Task: estimate the HSE06 hybrid DFT result for a Si atom (bonded to 3 Si at 2.35 to 2.49 Å; 2.1 Å from the defect's centre; 0.6 Å into the Si from the interface) at a Si vacancy (charge 0; 2.0 Å into the Si from the interface) in a stack of epi-Si0.5Ge0.5 on (001) Si with no strain relaxation (remark: one small model of the interface).
Answer: intrinsic-atomic-orbital (IAO) charge of Si (ground state) -0.03 e

Q: What does ωB97M-V/SMD//B3LYP-D4 give for the second intermediate in the aqueous cleavage of the Al-P bond of AlCl2(H2O)-PH2 (a cluster model of AlP) by H3PO4 (3 further explicit waters, etchant at 1 mol/L, a path on which the metal first binds the new group; at this point: with the bond whole and a new group other than water on the metal)?
A: The Al-P Wiberg bond order (bond to the leaving group) is 0.50, the intrinsic atomic orbital charge on the central Al is 1.07 e and the intrinsic atomic orbital charge on the leaving P is 0.24 e.

Task: estimate the HISS result for Hf on Si's site next to interstitial F in alpha-quartz SiO2 (space group P3221) (net spin 1 μB at charge 0 and 0 μB at charge -1, in a metastable form at charge 0) (remark: from an extrapolated curve; such barriers missed their lab check, and real ones can be far lower).
Answer: classical capture barrier from the configuration-coordinate curves (hole capture at charge -1) 0.08 eV

Task: estimate the harmonic transition-state theory on rev-vdW-DF2 result for the reaction SiCl* → Cl* + Si* on Si-terminated NbSi2(10-12) precovered with 3.9 N per nm² (periodic surface cell of 1.53 square nanometres) (remark: this method missed its lab check on clean surfaces' barriers; the surface itself rearranges; the layer rearranges into a lower form than its reference; the layer has a lower arrangement that the search missed; the search may have missed a lower arrangement of the layer).
Answer: log10 of the backward rate constant in s⁻¹ (300 °C, per site at unit coverages) 9.2

Q: What does r2SCAN meta-GGA give for BAs (space group F-43m) (relaxed [111] tensile loading at a fixed hydrostatic pressure of 4 GPa, with the pressurized crystal as the stress and strain reference)?
A: The true tensile stress (at 1% tensile strain) is 3.61 GPa, the true tensile stress (at 2.5% tensile strain) is 8.66 GPa, the true tensile stress (at 5% tensile strain) is 16.3 GPa, the true tensile stress (at 7.5% tensile strain) is 22.6 GPa, the true tensile stress (at 10% tensile strain) is 27.5 GPa and the true tensile stress (at 12.5% tensile strain) is 31.0 GPa.

Task: estimate the r2SCAN meta-GGA result for an O atom (bonded to 2 Ga and 1 Zn; 3.30 Å from the defect) at an O vacancy (charge +2; the missing O was bonded to 2 In and 1 Ga; nearest metals In at 2.3 Å, In at 2.3 Å, Ga at 3.2 Å, Ga at 3.3 Å and Ga at 3.3 Å) in amorphous In-Ga-Zn oxide (In:Ga:Zn = 1:1:2) (remark: such values missed their lab check; a learned potential made the glass; includes a lasting rearrangement of the glass).
Answer: quadrupole coupling C_Q of ¹⁷O 5.71 MHz and field-gradient asymmetry η 0.78

Task: estimate the HSE06 hybrid DFT result for S_O-Zn_Ga in beta-Ga2O3 (space group C2/m) (minimum-energy configuration at every charge state) (remark: not checked against measurements).
Answer: relaxation volume (charge +3, Fermi level at the valence band top) 20.1 Å³, relaxation volume (charge +3, Fermi level at the conduction band bottom) 42.3 Å³, slope of the formation energy with tensile biaxial strain in the (001) plane (charge +3, Fermi level at the valence band top) -117 meV/% and slope of the formation energy with tensile strain under uniaxial stress along [100] (charge +3, Fermi level at the valence band top) 73 meV/%

Q: What does optB88-vdW//rev-vdW-DF2 give for the reaction Cu(P(CH3)3)(Cp)* → Cu(P(CH3)3)* + (Cp)* on Cu(111) (remark: this method puts whole depositions too far uphill)?
A: The reaction energy (each species adsorbed separately) is -0.21 eV.

Q: What does RPBE//r²SCAN+rVV10 give for the reaction SiH2Cl* → SiH2* + Cl* (decomposition of an adsorbed fragment; the group's Cl moves to a surface Si atom that is three or more bonds from its site, and its Si atom bonds to a surface Si atom that is two bonds from its site) at the two atoms of one dimer (Ge-SiH2Cl and Ge-Cl) on otherwise clean Si(001)-(2×1) surface (2.36 nm² simulation cell) (remark: not checked against measurements; a state with two lone dangling bonds may have a lower, spin-polarized form; the reference surface relaxed to a lower form)?
A: The reaction energy is -0.28 eV.

Q: What does r2SCAN meta-GGA give for Al substituting for Si at the coherent interface of C54 TiSi2(001) with O-terminated α-quartz SiO2(0001) (one solute atom per 0.59 nm², matched at 1:1 surface cells, rotated by 0.1°, SiO2 strained by -2.9% and -3.4%, with a the shortest axis and c the longest) (remark: not checked against measurements; an idealized interface, with no sites tried inside the SiO2; the host has moments that may be an artifact; the conductor would break within itself first; the fracture surfaces are metastable; the bare oxygen-rich face may have a lower form)?
A: The free-surface segregation energy from a substitutional site in bulk TiSi2 (negative if bound) (solute on the TiSi2 fracture surface) is -0.47 eV.

Q: What does PBE0-D3(BJ)//ωB97X-D3(BJ) give for the gas-phase allyl/hydride exchange Ni(C3H5)Cp + SiH(CH3)3 → Ni(H)Cp + Si(CH2CHCH2)(CH3)3 (remark: not checked against measurements; part of the path wasn't followed, so the barrier may be higher)?
A: The activation enthalpy at 298 K (from separated reactants, singlet path) is 104.2 kJ/mol.

Task: estimate the ωB97M-V//ωB97X-D3(BJ) result for the gas-phase dissociative ionization e⁻ + Fe(chd)(CO)3 → Fe(chd)(CO)2⁺ + CO + 2 e⁻ (chd: 1,3-cyclohexadiene) (remark: not checked against measurements; far from the other functionals; the double hybrid and the other functionals disagree).
Answer: thermochemical threshold energy at 0 K 7.83 eV

Q: What does LC-ωPBE-D3(BJ)/SMD//B3LYP-D4 give for the aqueous cleavage of the Ge-O bond of Ge(GeH3)3-OGeH3 (a cluster model of germanium's native oxide) by HF2⁻ (3 further explicit waters, etchant at 1 mol/L, associative path) (remark: this method missed its lab check; the change with temperature is unreliable)?
A: The log10 of the Eyring rate per bond in s⁻¹ (80 °C, 1 mol/L of etchant) is 2.0.

Task: estimate the rev-vdW-DF2//r²SCAN+rVV10 result for Ti(NMe2)4 adsorbed on hydroxylated rutile SnO2(110), with 4.7 terminal OH and 4.7 bridging OH per nm² (coverage 0.78 per nm², reacted: TiC8H25N4 (with H from the surface, on O)) (remark: not checked against measurements; depends on the slab's thickness; other products may be lower).
Answer: reactive adsorption energy from the gas (negative if exothermic) -1.43 eV

Task: estimate the RPBE result for a lone tungsten adatom on a pseudomorphic Ru monolayer film on Pt(111) (remark: not checked against measurements; the adatom is metastable, as it's lower once it enters or rearranges the surface; the added element's arrangement is assumed).
Answer: hopping diffusion barrier in the easiest direction 0.433 eV and barrier for exchange with a surface atom 0.550 eV

Q: What does transition-state theory on HSE06//r²SCAN+rVV10 with r²SCAN+rVV10's prefactor give for a single Au adatom on Cl-terminated Si(111) (one Cl per surface Si atom) (remark: the same calculation in r2SCAN+rVV10 missed its lab check on barriers; the adatom is metastable, as it's lower once it enters or rearranges the surface; may depend on the cell and k-mesh)?
A: The rate per path of hopping in the easiest direction (25 °C) is 5.7e+09 s⁻¹ and the rate per path of hopping in the easiest direction (100 °C) is 1.5e+10 s⁻¹.